According to r²SCAN+rVV10, tetragonal Sn2InSe4 (I-42d, #122) has a mean phonon frequency (In) of 108 cm-1, a mean phonon frequency (Sn) of 93 cm-1 and a mean phonon frequency (Se) of 116 cm-1.
According to r²SCAN, NaCuO2 (C2/m) has a mean phonon frequency (Na) of 213 cm-1, a mean phonon frequency (Cu) of 281 cm-1 and a mean phonon frequency (O) of 444 cm-1.
According to r²SCAN, orthorhombic V2TiC2 (Immm, #71) has a mean phonon frequency (Ti) of 262 cm-1, a mean phonon frequency (V) of 302 cm-1 and a mean phonon frequency (C) of 641 cm-1.
According to r²SCAN, orthorhombic Ta5B6 (Cmmm, #65) has a mean phonon frequency (Ta) of 173 cm-1 and a mean phonon frequency (B) of 592 cm-1.
At the r²SCAN level, wurtzite-stannite SnCdCu2S4 shows a mean phonon frequency (Cu) of 110 cm-1, a mean phonon frequency (Cd) of 97 cm-1, a mean phonon frequency (Sn) of 141 cm-1 and a mean phonon frequency (S) of 257 cm-1.
At the r²SCAN+rVV10 level, monoclinic Ba2SiTe2Se2 (P21/m, #11) shows a mean phonon frequency (Ba) of 78 cm-1, a mean phonon frequency (Si) of 347 cm-1, a mean phonon frequency (Te) of 86 cm-1 and a mean phonon frequency (Se) of 135 cm-1.
According to r²SCAN+rVV10, CsAgNpS3 (Cmcm) has a mean phonon frequency (Cs) of 61 cm-1, a mean phonon frequency (Ag) of 98 cm-1, a mean phonon frequency (Np) of 102 cm-1 and a mean phonon frequency (S) of 226 cm-1.
At the r²SCAN+rVV10 level, ThNI (P4/nmm) shows a mean phonon frequency (Th) of 124 cm-1, a mean phonon frequency (N) of 473 cm-1 and a mean phonon frequency (I) of 78 cm-1.
According to r²SCAN, orthorhombic Ba3B2N4 (P212121, #19) has a mean phonon frequency (Ba) of 92 cm-1, a mean phonon frequency (B) of 783 cm-1 and a mean phonon frequency (N) of 448 cm-1.
At the r²SCAN+rVV10 level, cubic TaAg3S4 (P-43m, #215) shows a mean phonon frequency (Ag) of 83 cm-1, a mean phonon frequency (Ta) of 151 cm-1 and a mean phonon frequency (S) of 267 cm-1.
According to r²SCAN, Sr7Hf(BO3)6 (R-3) has a mean phonon frequency (Sr) of 131 cm-1, a mean phonon frequency (Hf) of 165 cm-1, a mean phonon frequency (B) of 898 cm-1 and a mean phonon frequency (O) of 459 cm-1.
At the r²SCAN level, Ag2ZnSiS4 (Pmn21) shows a mean phonon frequency (Ag) of 70 cm-1, a mean phonon frequency (Zn) of 138 cm-1, a mean phonon frequency (Si) of 382 cm-1 and a mean phonon frequency (S) of 266 cm-1.